Computed values

| Crystal | System | Method | Remark | Result |
|---|---|---|---|---|
| cubic GaP (100) deposited on cubic CuCl (100), coincidence cell 2 | - | r²SCAN+rVV10 with HSE06 band edges | not checked against measurements | valence offset (film less substrate) -0.22 eV; conduction offset (film less substrate) -0.37 eV |
| Nb$_{3}$Sb on AlGaN$_{2}$ (10$\bar{1}$0) | - | r²SCAN with HSE06 band edges | this method failed its lab check | electron barrier 1.71 eV; hole barrier 2.47 eV |
| TiIr on AlGaN$_{2}$ (000$\bar{1}$) | - | r²SCAN with HSE06 band edges | this method failed its lab check | electron barrier 1.68 eV; hole barrier 2.50 eV |
| SrSn0.75Zr0.25O3/Pb0.5Ba0.5ZrO3, coherently strained to (001)-oriented Pb0.5Ba0.5ZrO3 | - | a dielectric-dependent hybrid with spin–orbit coupling | this method failed a lab check: barrier for electrons | electron barrier from the first layer into the second 0.439 eV |
| tetragonal CdGeAs$_{2}$ (100) deposited on cubic AlAs (100), coincidence cell 2 | - | r²SCAN+rVV10 with HSE06 band edges | not checked against measurements | valence offset (film less substrate) 0.64 eV; conduction offset (film less substrate) -0.89 eV |
| ScCu on AlN (10$\bar{1}$0) | - | r²SCAN with HSE06 band edges | this method failed its lab check | electron barrier 1.76 eV; hole barrier 3.84 eV |
| Fd-3m C(111) on Cmcm SnSe(010) | - | r²SCAN+rVV10 | - | shortest distance across 2.16 Å |
| tetragonal Si$_{3}$Ge (112) [diamond structure (110)] deposited on cubic ScNiBi (110) | - | r²SCAN+rVV10 with HSE06 band edges | - | valence offset (film less substrate) -0.27 eV; conduction offset (film less substrate) 0.35 eV |
| Re on top of a-Al$_{2}$O$_{3}$ | - | r²SCAN with HSE06 band edges | a learned potential made the glass; doubtful | hole barrier 4.014 eV |
| Ir$_{3}$Sc on top of a-HfO$_{2}$ | - | r2SCAN meta-GGA | a learned potential made the glass; this method failed a lab check: effective work function on HfO₂ | effective work function 4.144 eV |
| P42/mnm MoO2(100) on Pnma CaZrO3(001) | - | r²SCAN+rVV10 | - | shortest distance across 1.81 Å; interface dipole 2.00 eV |
| ZrRuSi on ZnS (110) | - | r2SCAN meta-GGA | - | interface energy 0.70 J/m² |
| cubic YIr$_{2}$ (100) on top of bcc Nb (100) | - | r²SCAN+rVV10 | - | work of separation 5.00 J/m²; shortest distance across 2.47 Å; contact potential 1.18 eV |
| F interstitial at the NiSi(212)/Si(001) interface | incorporated dose: 1.69x10^14 at/cm2 | r2SCAN meta-GGA | another sort of site lies lower; the contact is strongly strained; a lone dopant may differ; an idealized interface; this method failed its lab check | energy relative to the main interface site (as an interstitial, in the interior of Si) 1.56 eV; energy relative to the main interface site (as an interstitial, in the interface) 0.00 eV; energy relative to the main interface site (in place of Ni, in the interior of NiSi) 2.60 eV; energy relative to the main interface site (as an interstitial, in the interior of NiSi) 3.09 eV |
| As (0001)–monolayer WS$_{2}$ interface | - | r²SCAN+rVV10 with HSE06 band edges | this method failed a lab check: a barrier's change between two contacts, against spectra | electron barrier 0.614 eV; hole barrier 1.452 eV |
| TiTe$_{2}$–monolayer Bi$_{2}$Te$_{3}$ interface | - | r²SCAN+rVV10 | - | unrelaxed work of separation 0.250 J/m²; spacing 3.61 Å; work function of the contact 5.031 eV; change of vacuum level on adding the sheet -0.098 eV |
| Au (111) on a HfGeO$_{4}$ (112) substrate | - | r²SCAN+rVV10 | - | spacing 1.94 Å |
| tetragonal Ga$_{2}$Te$_{5}$ (121) deposited on P-AuBr (001) | - | r²SCAN+rVV10 with HSE06 band edges | - | valence offset (film less substrate) 0.07 eV; conduction offset (film less substrate) -0.93 eV |
| trigonal PtSe$_{2}$ (0001) on top of tetragonal Mn$_{3}$Ga (001) | - | r²SCAN+rVV10 | - | work of separation 1.57 J/m²; shortest distance across 2.42 Å; contact potential 0.67 eV |
| trigonal ThCu$_{2}$P$_{2}$ (0001) on top of tetragonal ZrO$_{2}$ (100) | - | r²SCAN+rVV10 | - | work of separation 1.15 J/m²; shortest distance across 2.04 Å; interface dipole 0.94 eV |
| NiAs2 on GaAs(001) | - | r2SCAN meta-GGA | - | interface energy 1.09 J/m² |
| crystalline ZrN on amorphous Al2O3 | - | r2SCAN meta-GGA | a learned potential made the glass | work function of the parted electrode 2.267 eV; unrelaxed work of separation 1.824 J/m² |
| Ga$_{0.6875}$In$_{0.3125}$P/Al$_{0.8125}$Ga$_{0.1875}$As$_{0.875}$P$_{0.125}$, coherently strained to (110)-oriented GaAs | - | HSE06 with spin–orbit coupling | - | electron barrier from the first layer into the second -0.017 eV; hole barrier from the first layer into the second 0.076 eV; calculated first layer's gap 1.924 eV; calculated second layer's gap 1.983 eV |
| InSe on SiH | - | HSE06 with r²SCAN's spin-orbit shift | - | calculated lower sheet's gap 2.907 eV; calculated upper sheet's gap 2.388 eV |